compound	symmetry	system	method	remark	lattice strain Δd/d0 of the (001) planes [%]
α-stannous oxide	P4/nmm	(001) in-plane biaxial strain of +3.6%	PBE+D3(BJ)	doubtful	-2.747
SiZrO4	I-4m2	(001) in-plane biaxial strain of -2.4%	DFT-PBE	-	2.318
ordered Cu2Sb0.5As0.5	P4mm	(001) in-plane biaxial strain of +1.5%	DFT-PBE	doubtful	-1.317
Ti2Ga2SnGe	P4mm	(001) in-plane biaxial strain of -2.4%	DFT-PBEsol	-	1.256
indium monotelluride (InTe)	I4/mcm	(001) in-plane biaxial strain of +2%	DFT-PBEsol	-	-1.037
NaLi2CuTiSe4	P-42m	(001) in-plane biaxial strain of -2%	DFT-PBE	-	1.287
defect chalcopyrite cadmium gallium telluride	I-4	(001) in-plane biaxial strain of +1.2%	DFT-PBEsol	-	-1.289
β-Sn-type indium(III) antimonide	-	(001) in-plane biaxial strain of +0.8%	DFT-PBEsol	-	-0.270
ordered Hg0.25Zn0.75S	P-4m2	(001) in-plane biaxial strain of -1.2%	DFT-PBEsol	-	1.505
Sn2NbTiO6	I4mm	+1.5% biaxial strain in the (001) plane	DFT-PBEsol	-	-2.182
NaMgAs	P4/nmm	(001) in-plane biaxial strain of -1.5%	DFT-PBEsol	-	0.875
KNi2Se2	I4/mmm	(001) in-plane biaxial strain of +0.8%	DFT-PBEsol	-	-1.155
Sr3Ti2SnO9	P4/mmm	(001) in-plane biaxial strain of +4.5%	DFT-PBE	-	-2.299
ordered ZnS0.8Te0.2	I-4m2	(001) in-plane biaxial strain of -3%	DFT (LDA)	-	3.651
CrWVO6	P-421m	-1.2% biaxial strain in the (001) plane	DFT-PBEsol	-	1.087
Pt5Rh3	I4/mmm	(001) in-plane biaxial strain of -0.5%	DFT-PBEsol	-	0.581